Computed values

r2SCAN meta-GGA gives the (103) surface of GdCo2Si2 (I4/mmm) (ending in Co over Si) a moment within spheres of topmost atoms (Gd) of 7.10 μB.
HSE06 hybrid DFT predicts that an Al atom occupying a Be lattice site in Be₂SnGeP₄ (I-4, No. 82) (2c site (0, 0.5, 0.25)) (remark: further charges may be stable) has a transition level above valence band (+1/0) of 1.59 eV and a transition level below conduction band (+1/0) of 0.04 eV.